formula & symmetry & system & functional & mean atomic volume [Å3/atom] \\
\hline
PtSSe & P3m1 & +3% biaxial strain in the (0001) plane & r2SCAN+rVV10 & 20 \\
HfZr7 & Immm & - & r2SCAN & 23 \\
Ge1 Mn2 & P63/mmc, #194 & - & PBEsol & 12 \\
Nb1 Si2 Ti3 & Fmm2, #42 & - & PBEsol & 15 \\
Pd2 Y1 Zn3 & P6/mmm, #191 & - & r2SCAN+rVV10 & 17 \\
TiAl3-type Pd3In & - & -1.5% uniaxial strain along [100] & PBEsol & 16 \\
Se1 Sn3 Te2 & C2/c, #15 & -1.6% biaxial strain in the (001) plane & SOGGA & 28 \\
Au5 Co4 & I4/mmm, #139 & spins ferromagnetic & PBEsol & 14 \\
Al3 O14 Sb1 Si2 Sr3 & P321, #150 & -0.75% biaxial strain in the (0001) plane & HSE06 & 13 \\
NbVRu3Sn2 & R3m & - & PBEsol & 17 \\
Cu1 In5 & P4/mmm, #123 & - & PBEsol & 23 \\
CoPd & Pmma & - & LDA & 12 \\